[DFT-r2SCAN] U4Co4GaAl in P4/m, tetragonal (remark: metallic, and in good metals electrons carry most of the heat): average sound velocity v_m = 1.81 km/s, highest acoustic velocity v_max over all propagation directions = 3.83 km/s, speed of the slowest acoustic mode in its slowest direction = 1.07 km/s, characteristic acoustic impedance of the polycrystalline material = 44.0 MRayl, amorphous limit of the lattice thermal conductivity at 300 K from the Cahill model = 0.54 W/(m·K)
[DFT-r2SCAN] Be3WMo2N6 in P3m1, trigonal: average sound velocity v_m = 5.49 km/s, highest acoustic velocity v_max over all propagation directions = 9.34 km/s, speed of the slowest acoustic mode in its slowest direction = 4.26 km/s, characteristic acoustic impedance of the polycrystalline material = 64.8 MRayl, amorphous limit of the lattice thermal conductivity at 300 K from the Cahill model = 1.66 W/(m·K)